PET-OMat-S (machine-learned potential) run on ordered Hf1.5Zr1.5Al3C5 (space group P3m1), at 2.5 GPa finished: atomic volume = 12.0 Å³ per atom
GGA-PBEsol run on Zr2TiGeO8 (space group Cm), at 15 GPa (remark: doubtful) finished: electron effective mass m* = 2.09 m_e